Computed values

PtAgZn2 (Fm-3m)
functional: r2SCAN meta-GGA
real dielectric function ε1(633 nm): -16
imaginary part of the dielectric function at 633 nm: 3.1

Al5 Co1 Mg1 (No. 123)
functional: r2SCAN meta-GGA
real dielectric function ε1(633 nm): -10
imaginary part of the dielectric function at 633 nm: 35

Ba2Ag5Ge3 (P-4m2)
functional: r2SCAN meta-GGA
real dielectric function ε1(633 nm): -2.1
imaginary part of the dielectric function at 633 nm: 23

Ba2AgTeO6 (Fm-3m)
functional: r2SCAN meta-GGA
real dielectric function ε1(633 nm): -0.71
imaginary part of the dielectric function at 633 nm: 2.3

Pt5 Sc6 (No. 71)
functional: r2SCAN meta-GGA
real dielectric function ε1(633 nm): -6.1
imaginary part of the dielectric function at 633 nm: 8.4

Al1 Ga1 Mg2 (No. 11)
functional: r2SCAN meta-GGA
real dielectric function ε1(633 nm): 6.8
imaginary part of the dielectric function at 633 nm: 45

Ir3 Y5 (No. 193)
functional: r2SCAN meta-GGA
real dielectric function ε1(633 nm): -4.7
imaginary part of the dielectric function at 633 nm: 19

Ge2 Pt5 (No. 15)
functional: r2SCAN meta-GGA
real dielectric function ε1(633 nm): -4.8
imaginary part of the dielectric function at 633 nm: 25

La3Ta2N6 (I4/mmm)
functional: r2SCAN meta-GGA
real dielectric function ε1(633 nm): 7.8
imaginary part of the dielectric function at 633 nm: 1.7

Ga3 Ge2 In3 Zn1 (No. 189)
functional: r2SCAN meta-GGA
real dielectric function ε1(633 nm): -42
imaginary part of the dielectric function at 633 nm: 39

Al1 Zn1 Zr2 (No. 139)
functional: r2SCAN meta-GGA
real dielectric function ε1(633 nm): -0.47
imaginary part of the dielectric function at 633 nm: 17

C2 La1 Mn1 Ru1 (No. 119)
functional: r2SCAN meta-GGA
real dielectric function ε1(633 nm): 2.2
imaginary part of the dielectric function at 633 nm: 19

Cu1 Ir2 Zn1 (No. 12)
functional: r2SCAN meta-GGA
real dielectric function ε1(633 nm): -7.9
imaginary part of the dielectric function at 633 nm: 33

Ca1 P2 Pd2 Y1 (No. 164)
functional: r2SCAN meta-GGA
real dielectric function ε1(633 nm): 0.82
imaginary part of the dielectric function at 633 nm: 16

Pd2 Rh3 Ti4 (No. 12)
functional: r2SCAN meta-GGA
real dielectric function ε1(633 nm): 7.0
imaginary part of the dielectric function at 633 nm: 24

Cu1 Pd1 Zn3 (No. 62)
functional: r2SCAN meta-GGA
real dielectric function ε1(633 nm): -14
imaginary part of the dielectric function at 633 nm: 5.7